Sc₁₀Sb₃As₅Se₂ [Pm] by r2SCAN+SOC (remark: doubtful: it includes the strain energy of another functional's geometry) → ΔE_mix vs. I4/m Sc₅Sb₄Se and I4/m Sc₅As₄Se 27.14 meV per atom